Crystal  Symmetry  Case  Theory  Change of the cell's net moment with one He atom added [μB]
AuO  C2/m  He interstitial defect  DFT (r2SCAN)  0.00
Nb$_3$Rh  Pm$\bar{3}$n  He interstitial defect  DFT (r2SCAN)  0.00
Zr6P2O  C2/m  interstitial He  DFT (r2SCAN)  0.00
Ca$_2$GePt$_6$  C2/m  He interstitial defect  DFT (r2SCAN)  0.00
Y4HfN5  I4/m  interstitial He  DFT (r2SCAN)  0.00
Zr3Cu3O  Fd-3m  interstitial He  DFT (r2SCAN)  0.00
pyrochlore O$_7$Ti$_2$Y$_2$  -  He interstitial defect  SCAN  0.00
CrLa$_2$MgO$_6$  P$\bar{1}$  He interstitial defect  DFT (r2SCAN)  0.00